Computed values

gaseous Ir(CO)3(NO), name: tricarbonyl(nitrosyl)iridium; ωB97M-V//ωB97X-D3(BJ); N 2p AO contribution to the excess-electron MO (optimized anion): 39 %; O 2p AO contribution to the excess-electron MO (optimized anion): 31 %; C 2p AO contribution to the excess-electron MO (optimized anion): 14 %; Ir 5d AO contribution to the excess-electron MO (optimized anion): 9 %; share of the attached electron's orbital in the relaxed anion not accounted for by the isolated atoms' occupied shells: 5 %; RMS radius of the excess-electron orbital in the relaxed anion: 2.0 angstrom